Calculated properties

At the r2SCAN+rVV10 level, a 6L MoS₂ stack with AbA BcB CaC BcB CaC BcB stacking (stacking notation starts at the bottom, capitals mark anions) (remark: not checked against measurements) shows an average electrostatic potential at the atoms of layer 2 relative to those of layer 1 (layers numbered from the bottom) of -46.3 mV, a 2D electron density gained by layer 2 from layer 1 beneath it of 1.66 ×10¹² cm⁻², an average electrostatic potential at the atoms of layer 3 relative to those of layer 2 (layers numbered from the bottom) of -54.4 mV, a 2D electron density gained by layer 3 from layer 2 beneath it of 1.77 ×10¹² cm⁻², an average electrostatic potential at the atoms of layer 4 relative to those of layer 3 (layers numbered from the bottom) of 54.3 mV and a 2D electron density gained by layer 4 from layer 3 beneath it of -1.80 ×10¹² cm⁻². According to r2SCAN+rVV10, a 6-layer stack of WSe₂ in AbA BcB AbA BcB CaC BcB stacking (stacking notation starts at the bottom, capitals mark anions) (remark: not checked against measurements) has an average electrostatic potential at the atoms of layer 2 relative to those of layer 1 (layers numbered from the bottom) of -38.9 mV, a 2D electron density gained by layer 2 from layer 1 beneath it of 1.37 ×10¹² cm⁻², an average electrostatic potential at the atoms of layer 3 relative to those of layer 2 (layers numbered from the bottom) of 47.3 mV, a 2D electron density gained by layer 3 from layer 2 beneath it of -1.50 ×10¹² cm⁻², an average electrostatic potential at the atoms of layer 4 relative to those of layer 3 (layers numbered from the bottom) of -48.4 mV and a 2D electron density gained by layer 4 from layer 3 beneath it of 1.49 ×10¹² cm⁻². According to HSE06 on r2SCAN+rVV10 geometries, GaSe multilayer (N = 4) with stacking sequence (AbbA)(BccB)(AbbA)(BaaB) (stacking notation starts at the bottom, capitals mark anions) (remark: not checked against measurements) has an average electrostatic potential at the atoms of layer 2 relative to those of layer 1 (layers numbered from the bottom) of -7.8 mV, an average electrostatic potential at the atoms of layer 3 relative to those of layer 2 (layers numbered from the bottom) of 16.0 mV and an average electrostatic potential at the atoms of layer 4 relative to those of layer 3 (layers numbered from the bottom) of -8.6 mV.